crystal, space group, system, theory, remark, smallest-magnitude principal value of the ²⁹Si hyperfine tensor [MHz], ²⁹Si principal hyperfine coupling constant (intermediate in magnitude) [MHz], largest-magnitude principal value of the ²⁹Si hyperfine tensor [MHz]
diamond cubic Si, -, "interstitial Fe, charge 0, spin 1, about Td symmetry, nucleus: Si with 4 Si at 2.36 Å, 6.09 Å from the atom with the most spin, mean of 24 alike", hybrid DFT (HSE06), the isotropic part lacks core polarization, 0.72, 1.11, 1.35
beta-Si₃N₄, P6₃/m, "Zr incorporated on the Si sublattice, charge -1, spin 1/2, about Cs symmetry, nucleus: Si with 4 N at 1.65 to 1.75 Å, 3.06 Å from the atom with the most spin, mean of 2 alike", hybrid DFT (HSE06), the isotropic part lacks core polarization, -49.0, -49.3, -57.0
4H-SiC, -, "B incorporated on the C sublattice neighboring B incorporated on the C sublattice, 4H polytype, charge -1, spin 1/2, on the quasi-cubic site of C and the quasi-cubic site of C, about Cs symmetry, nucleus: Si with 3 C at 1.89 to 1.91 Å and 1 B at 1.92 Å, 1.92 Å from the atom with the most spin, mean of 2 alike", hybrid DFT (HSE06), the isotropic part lacks core polarization, 14.2, 14.7, 15.6